First-principles data

We ran DFT (PBEsol) on BaPd2Al [Pmmn] and found that its electron-phonon resistivity at 300 K is 16.0 μΩ cm.
When Pt6CuSb [Fm-3m] is calculated with DFT (PBEsol), the electron-phonon resistivity at 300 K is 22.8 μΩ cm.
When Ag2AuCu [P4/mmm] is calculated with DFT (PBEsol), the electron-phonon resistivity at 300 K is 2.6 μΩ cm.
When YPd2AlGa2 [P-3m1] (on the lattice of YPd2ZnGa2) is calculated with DFT (PBEsol), the electron-phonon resistivity at 300 K is 30.2 μΩ cm.
When Au7Pt [Fm-3m] is calculated with DFT (PBEsol), the electron-phonon resistivity at 300 K is 3.6 μΩ cm.
We ran r2SCAN meta-GGA on Nb2B3 [Imm2] and found that its electron-phonon resistivity at 300 K is 40.8 μΩ cm.
When LuY4 [I4/m] is calculated with DFT (PBEsol), the electron-phonon resistivity at 300 K is 40.8 μΩ cm.
When ZrZn2Si [P4/mmm] (on the lattice of TiZn2Si) is calculated with DFT (PBEsol), the electron-phonon resistivity at 300 K is 6.1 μΩ cm.
We ran r2SCAN meta-GGA on HfTiAg2 [P4mm] and found that its electron-phonon resistivity at 300 K is 18.6 μΩ cm.
When RuB [I41md] is calculated with r2SCAN meta-GGA, the electron-phonon resistivity at 300 K is 28.9 μΩ cm.
When Ir7Rh2 [P-31m] is calculated with r2SCAN meta-GGA, the electron-phonon resistivity at 300 K is 7.1 μΩ cm.
When Ta2Mo3Ni [R-3m] (on the lattice of Ta2V3Ni) is calculated with r2SCAN meta-GGA, the electron-phonon resistivity at 300 K is 51.2 μΩ cm.
We ran DFT (PBEsol) on Sc2Ti3N4 [P-3m1] (fixed Sc2Hf3N4 cell) and found that its electron-phonon resistivity at 300 K is 88.8 μΩ cm.
When LaPtGe3 [I4mm] is calculated with DFT (PBEsol), the electron-phonon resistivity at 300 K is 18.4 μΩ cm.
When WV2C3 [Cm] is calculated with r2SCAN meta-GGA (remark: doubtful), the electron-phonon resistivity at 300 K is 91.6 μΩ cm.
When Hf4ZrCu [P4/mmm] is calculated with DFT (PBEsol), the electron-phonon resistivity at 300 K is 57.3 μΩ cm.